Calculated properties

According to r²SCAN+rVV10, 1T-tantalum diselenide (+1% uniaxial deformation along [1-100]) has a mean density of states in a window of roughly ±0.2 eV centred on E_F of 0.527 states/eV per atom, a ⟨v_F⟩ of 5.168 10⁵ m/s, a strain-induced change in total energy of 0.982 meV per atom and a uniaxial stress (tension positive) of 1.297 GPa.

At the SCAN+rVV10 level, tin sesquiselenide (No. 166) (fixed Sn2Te3 cell) (remark: doubtful) shows a mean density of states in a window of roughly ±0.2 eV centred on E_F of 0.252 states/eV per atom.